Computed values

When Pt₇AlSn₂ (space group I4/mmm, tetragonal) is calculated with r2SCAN, the Sn 5p electron count per atom (filled states) is 2.6 and the occupied Sn 5p band centre relative to E_F is -4.06 eV.
When PrPS₄ (space group I4₁/acd, tetragonal) is calculated with r2SCAN, the Pr 5d electron count per atom (filled states) is 1.7, the P 3p electron count per atom (filled states) is 2.8, the S 3p electron count per atom (filled states) is 4.6 and the centre of gravity of the occupied S 3p states with respect to the top of the valence band is -2.07 eV.
We ran r2SCAN on BaAgAuSn2 (space group I-4m2) and found that its Ba 5p electron count per atom (filled states) is 6.0, its occupied Ba 5p band centre relative to E_F is -13.70 eV, its Ag 4d electron count per atom (filled states) is 9.8, its occupied Ag 4d band centre relative to E_F is -5.02 eV, its Au 5d electron count per atom (filled states) is 9.7 and its occupied Au 5d band centre relative to E_F is -4.65 eV.
When Y₄PtGa₁₂ (space group Im3̄m, cubic) is calculated with r2SCAN, the Ga 4p electron count per atom (filled states) is 2.0 and the occupied Ga 4p band centre relative to E_F is -3.53 eV.
We ran r2SCAN on Ni3GeP (space group Cm) and found that its Ni 3d electron count per atom (filled states) is 8.9, its occupied Ni 3d band centre relative to E_F is -2.47 eV, its Ge 4s electron count per atom (filled states) is 1.5, its occupied Ge 4s band centre relative to E_F is -9.57 eV, its Ge 4p electron count per atom (filled states) is 3.0 and its occupied Ge 4p band centre relative to E_F is -4.25 eV.
When Ti₂AuB₂ (space group Cmmm, orthorhombic) is calculated with r2SCAN, the Ti 3d electron count per atom (filled states) is 2.9, the occupied Ti 3d band centre relative to E_F is -2.37 eV, the Au 5d electron count per atom (filled states) is 9.5, the occupied Au 5d band centre relative to E_F is -5.50 eV, the B 2p electron count per atom (filled states) is 2.7 and the occupied B 2p band centre relative to E_F is -4.44 eV.
We ran r2SCAN on Li₂Cu₂NpSe₄ (space group C2/m, monoclinic) and found that its Cu 3d electron count per atom (filled states) is 9.7, its centre of gravity of the occupied Cu 3d states with respect to the top of the valence band is -2.27 eV, its Np 6d electron count per atom (filled states) is 2.4, its Np 5f electron count per atom (filled states) is 4.0, its centre of gravity of the occupied Np 5f states with respect to the top of the valence band is -1.27 eV and its Se 4p electron count per atom (filled states) is 4.8.
We ran r2SCAN on ordered Cs₀.₅Rb₁.₅HgPb (space group Pm, monoclinic) and found that its Cs 5p electron count per atom (filled states) is 6.0, its centre of gravity of the occupied Cs 5p states with respect to the top of the valence band is -10.23 eV, its Rb 4p electron count per atom (filled states) is 6.0, its centre of gravity of the occupied Rb 4p states with respect to the top of the valence band is -12.85 eV, its Hg 5d electron count per atom (filled states) is 9.9 and its centre of gravity of the occupied Hg 5d states with respect to the top of the valence band is -7.23 eV.
We ran r2SCAN on Mg₂TaPt₉ (space group P4/mmm, tetragonal) and found that its Ta 5d electron count per atom (filled states) is 3.8, its occupied Ta 5d band centre relative to E_F is -4.04 eV, its Pt 5d electron count per atom (filled states) is 9.0 and its occupied Pt 5d band centre relative to E_F is -3.51 eV.
When Sr₂Au₄ZnAl₃ (space group P4̄m2, tetragonal) is calculated with r2SCAN, the Au 5d electron count per atom (filled states) is 9.7, the occupied Au 5d band centre relative to E_F is -5.24 eV, the Zn 3d electron count per atom (filled states) is 10, the occupied Zn 3d band centre relative to E_F is -7.55 eV, the Al 3p electron count per atom (filled states) is 2.7 and the occupied Al 3p band centre relative to E_F is -2.90 eV.
When KCmSiS₄ (space group P2₁, monoclinic) is calculated with r2SCAN+rVV10, the K 3p electron count per atom (filled states) is 6.0, the centre of gravity of the occupied K 3p states with respect to the top of the valence band is -12.76 eV, the per-atom curium 6d orbital population (occupied states) is 1.8, the per-atom curium 5f orbital population (occupied states) is 7.1, the center of gravity of occupied Cm 5f states relative to the valence band edge E_v is -2.13 eV and the Si 3p electron count per atom (filled states) is 2.2.
We ran r2SCAN+rVV10 on C₄H₁₄O₆P₂Sn (space group P2₁/c, monoclinic) and found that its Sn 5s electron count per atom (filled states) is 1.0, its centre of gravity of the occupied Sn 5s states with respect to the top of the valence band is -5.48 eV, its Sn 5p electron count per atom (filled states) is 1.3, its centre of gravity of the occupied Sn 5p states with respect to the top of the valence band is -4.08 eV, its H 1s electron count per atom (filled states) is 0.8 and its centre of gravity of the occupied H 1s states with respect to the top of the valence band is -5.07 eV.